Computed values

We ran GGA-PBE on Au substituting for Ag (next to 9 Ag and 3 In) in Ag3In [P-6m2] (8.33% Au) (remark: doubtful) and found that its near-Fermi-level density of states (DOS, window half-width ≈ 0.4 eV) is 0.244 states/eV per atom.
When WHfO₅ [Pm, no. 6] is calculated with optB88-vdW (remark: doubtful: the average over energy may be far from the value at the Fermi level itself, and can even change the other way), the near-Fermi-level density of states (DOS, window half-width ≈ 0.4 eV) is 0.017 states/eV per atom.
We ran r²SCAN on a neutral Va(Ti) center (site 1 of 2) in VTi₂WO₈ [Cmm2, no. 35] (supercell of 24 atoms) and found that its near-Fermi-level density of states (DOS, window half-width ≈ 0.4 eV) is 0.164 states/eV per atom, its spin polarisation in the vicinity of the Fermi level is 60.00 %, its net spin magnetic moment per cell is 1.996 μB and its highest spin magnetic moment among all atomic sites is 1.251 μB.
When O substituting for C in Hf2CH [R-3m] (1 in 7) is calculated with GGA-PBE, the near-Fermi-level density of states (DOS, window half-width ≈ 0.4 eV) is 0.430 states/eV per atom.